single Cu adatom at an A-type step on Cu(111) with Bi in every other edge site | transition-state theory on RPBE with r²SCAN+rVV10's prefactor (remark: the same calculation in r2SCAN+rVV10 missed its lab check on barriers; the adatom is metastable, as it's lower once it enters or rearranges the surface; the added element's arrangement is assumed) | interlayer mass-transport rate per path, hopping mechanism, downward, at 25 °C 4.9 s⁻¹ | interlayer mass-transport rate per path, hopping mechanism, downward, at 100 °C 1200 s⁻¹ | interlayer mass-transport rate per path, hopping mechanism, downward, at 250 °C 610000 s⁻¹ | interlayer mass-transport rate per path, hopping mechanism, downward, at 400 °C 2e+07 s⁻¹
an isolated pair of neutral Ga and Pd atoms, lowest electronic state found, head-on collision, by centre-of-mass energy | scalar-relativistic LDA (remark: not checked against measurements) | minimum interatomic separation R_min in a collision at 1 eV 1.707 Å | minimum interatomic separation R_min in a collision at 3 eV 1.646 Å | minimum interatomic separation R_min in a collision at 10 eV 1.510 Å | minimum interatomic separation R_min in a collision at 30 eV 1.327 Å | minimum interatomic separation R_min in a collision at 100 eV 1.090 Å | minimum interatomic separation R_min in a collision at 300 eV 0.854 Å